Calculated properties

Compound; Space group; System; Theory; Remark; Result
hydroxylated m-HfO2(-111) with 2.3 terminal and 2.3 bridging OH per nm²; -; "reaction O-H* + Ge2H6 → O-GeH3* + GeH4 (first ligand exchange; GeH3 = germyl), 1.31 nm² supercell"; r2SCAN+rVV10; -; "pre-reaction HOMO level of the slab relative to E_vac -7.02 eV; E_LUMO of the slab vs. vacuum (before the step) -2.18 eV; energy of the slab's highest occupied state with respect to vacuum after reaction and desorption of any gaseous byproduct -6.76 eV; slab ε_LUMO referenced to the vacuum level (after the step, any evolved gas removed) -2.05 eV"
α-quartz SiO2(10-10) with 7.6 vicinal silanols per nm², after adsorbing 1.5 HF per nm²; -; 1.31 nm² surface cell; r2SCAN+rVV10; from a provisional projection; "⟨ICOHP⟩ of H–O bonds, added H bound to 1 O -9.35 eV; mean H-O bond order (ICOBI) for added H bonded to 1 O 0.80"
bare hexagonal La2O3(0001); -; ordered monolayer of the thiol C10H5F17S (R-SH → RS* + H*, R = 1H,1H,2H,2H-perfluorodecyl, H* on a surface anion), 2.49 molecules per nm², 1 per cell; rev-vdW-DF2; includes a rearrangement of the surface; "N_gauche in the tails 0 per cell; mean number of adsorbate–substrate bonds 3 per molecule; bond length ⟨r(S_mol–La_surf)⟩ 3.10 Å"
a-SiOₓ, x = 1.5, with a single Y interstitial; -; charge state 0, ground-state site in each structural model, averaged over models; r²SCAN; "not checked against measurements; the glass is a bond-switching model"; "solution energy relative to bulk Y 0.31 eV; solution energy relative to a free Y atom -3.80 eV"
third intermediate in the aqueous oxidation of the Ge-Si bond of Ge(OH)3-SiH3 (a cluster model of SiGe) by peracetic acid with HF; -; "3 further explicit waters, etchant at 1 mol/L, its parts already together, multistep oxidation; at this point: with the bond whole"; ωB97M-V/SMD//B3LYP-D4; -; "Wiberg bond index (WBI) for the Ge-Si bond to the departing group 0.79; IAO partial charge of the central Ge 1.20 e; intrinsic atomic orbital (IAO) charge of the departing silicon 0.71 e"
interstitial H at the coincidence interface of C54 TiSi2(001) with N-terminated wurtzite AlN(000-1); -; one solute atom per 0.79 nm², matched at 4:9 surface cells, rotated by 0.1°, AlN strained by 2.5% and 1.9%, with a the shortest axis and c the longest; RPBE; "the same calculation in r2SCAN missed its lab check; an idealized interface, with no sites tried inside the AlN; on the faces it's nearly two separate defects; the conductor would break within itself first; the fracture surfaces are metastable"; effect of solute on work of separation, per solute atom, Rice-Wang (positive = cohesion-enhancing, negative = embrittling), TiSi2-side fracture surface carrying the solute -0.89 eV
H-terminated Si(111) (one H per surface Si atom); -; "band of the Si-H stretch of SiH bonded to three Si (the higher in wavenumber of 2 such; 3 modes per cell) at the reacting site after the step Si-H* + SiMe3(NMe2) → Si-SiMe3* + HNMe2, cell area 1.2 nm²"; r2SCAN+rVV10; "not checked against measurements; the product may have lower forms"; IR intensity per cell from the dynamic dipole normal to the surface 28 km/mol
dissociation of adsorbed SiH4 into adsorbed SiH3 and H on Cl-precovered Mo(321) (7.2 Cl atoms per nm²); -; surface cell area 1.11 nm²; rev-vdW-DF2; "this method missed its lab check on clean surfaces' barriers; the clean surface's value is doubtful"; ΔEa,app (covered − clean), with gas-phase reference states 1.27 eV
non-crystalline InGaZnO4 formed by cooling at 3 kelvin per picosecond; -; "Ga atom (bonded to 4 O; 2.62 Å from the defect) at interstitial H (charge +1; as a hydroxyl; nearest metals Zn at 2.3 Å, Zn at 2.4 Å, Zn at 2.5 Å, Ga at 2.6 Å and In at 2.9 Å)"; r²SCAN; "such values missed their lab check; a learned potential made the glass; includes a lasting rearrangement of the glass; the sign means little, as η is near 1"; "⁷¹Ga QCC (C_Q) -19.7 MHz; quadrupole asymmetry parameter η 0.92"
monoclinic ZrO2; -; As_O, O site with Zr coordination number 3 and average bond distance 2.09 Å, supercell moment 0 μB for charge +5, 1 μB for charge +4, metastable atomic arrangement for charge +4; HISS; "it has rearranged away from the named sites; one charge is never the lowest (negative U); the host also self-traps holes; such barriers missed their lab check, and real ones can be far lower"; "Eb,p (classical, CC diagram, q = +4 before capture) 1.26 eV; activation barrier for capture of a hole at charge +4, Marcus model 1.47 eV"
the aqueous cleavage of the Ge-Ge bond of GeH(OH)2-GeH3 (a cluster model of germanium) by acid hydrolysis with H3O⁺; -; 3 further explicit waters, etchant at 1 mol/L, direct path with no adduct; LC-ωPBE-D3(BJ)/SMD//B3LYP-D4; "this method missed its lab check; probably too high, as the hydronium must stay beside the bond"; "Gibbs free energy of association of the separated reactants into the reactant complex at 25 °C 26.9 kJ mol⁻¹; free-energy barrier from the infinitely separated reactants to the first TS at 25 °C (Ge–O bond formation, Ge–Ge bond rupture and H transfer) 209.5 kJ mol⁻¹; Gibbs energy with respect to the infinitely separated reactants of the intermediate with the bond cleaved and a new group attached to the centre at 25 °C 190.2 kJ mol⁻¹; ΔG of the product complex vs. separated reactants (25 °C) 26.7 kJ mol⁻¹"
the product complex of the gas-phase ligand exchange NbH3F2 + SiH4 → NbH4F + SiH3F; -; singlet; ωB97X-D3(BJ); -; "Nb–F separation for the bond that undergoes scission in the reaction 3.77 Å; Mayer bond order (MBO) of the Nb–F bond cleaved during the reaction 0.02; Si–H separation for the bond that undergoes scission in the reaction 1.81 Å; Mayer bond order (MBO) of the Si–H bond cleaved during the reaction 0.37; separation of the niobium and hydrogen atoms between which the reaction forms a bond 1.80 Å; Nb–H Mayer BO (bond made in the reaction) 0.57"
a-Al2O3 on monolayer MoS2; -; "Al atom (bonded to 4 O at 1.71 to 1.86 Å; 1.7 Å from the defect's centre; 1.9 Å into the amorphous Al2O3 from the interface) at an O dangling bond (backed by two Al) (charge -1; 1.6 Å into the amorphous Al2O3 from the interface) in a stack"; r2SCAN ΔSCF on HSE06+D3(BJ) geometries; "atoms' shifts narrowly missed their lab check; one small model of the interface; the frozen core made Al's shifts 12% off in test molecules"; Al 2p core-level shift (CLS) referenced to the same atom in the defect-free cell -1.45 eV
ordered Hf0.5Zr0.5O2; No. 7; Mn_Hf, polar orthorhombic phase, Hf and Zr in alternate (001) planes, charge 0, spin 3/2, about C1 symmetry, nucleus: O with 1 Mn at 1.90 Å, 1 Hf at 2.07 Å and 1 Zr at 2.21 Å, 1.9 Å from the atom with the most spin; HSE; -; "Fermi contact hyperfine coupling a_iso of ¹⁷O 1.56 MHz; anisotropic ¹⁷O hyperfine coupling constant b (A∥ = a + 2b) 4.65 MHz; ¹⁷O NQCC -5.13 MHz; η 0.57; net spin within the atom's Voronoi cell -0.030 electrons; integrated s spin density inside the atomic PAW sphere -0.001 electrons"
wurtzite AlN; -; Be_Al–Y_Al complex, lowest-energy configuration for each charge state; HSE; not checked against measurements; "ΔEf (q = -1, EF = E_VBM) at a hydrostatic volume change ΔV/V0 = -1.5% 168 meV; ΔEf (q = -1, EF = E_VBM) at a hydrostatic volume change ΔV/V0 = +1.5% -169 meV; change in defect formation energy at -2% biaxial strain in the (001) plane for charge state -1, with the Fermi level at the VBM 639 meV; change in defect formation energy at +2% biaxial strain in the (001) plane for charge state -1, with the Fermi level at the VBM -738 meV; strain-induced shift in formation energy for the lowest-energy defect orientation, uniaxial stress along [100], -1% strain, q = -1, EF = E_VBM 109 meV; strain-induced shift in formation energy for the lowest-energy defect orientation, uniaxial stress along [100], +1% strain, q = -1, EF = E_VBM -137 meV"
amorphous In-Zn oxide (In:Zn = 2:1); -; "O atom (bonded to 4 In; 3.58 Å from the defect) at interstitial H (charge +1; as a hydroxyl; nearest metals In at 2.5 Å, In at 2.6 Å, Zn at 2.7 Å, In at 2.8 Å and Zn at 2.9 Å)"; r²SCAN; "not checked against measurements; a learned potential made the glass; without the cell's charged background, about 0.2 eV higher per unit of positive charge; with the core hole its sign may differ"; "initial-state O 1s core-level shift (CLS) from the mean O binding energy in the defect-free film 0.31 eV; ΔEB(O 1s, initial state) with respect to the same site in the defect-free cell 0.05 eV"